Computed values

Formula, Case, Method, Remark, Adsorbed-product state energy with respect to the isolated reactants [eV]
hydroxyl-covered (1̄11) face of monoclinic-phase HfO₂ with 2.3 singly coordinated and 2.3 bridging OH species per nm², "reaction Ru(tmm)(CO)3 → RuC7H6O3* (in which the surface's O-H bond parts; Ru(tmm)(CO)3 = tricarbonyl(trimethylenemethane)ruthenium), 1.31 nm² supercell", optB88-vdW//r2SCAN+rVV10, not checked against measurements, -0.81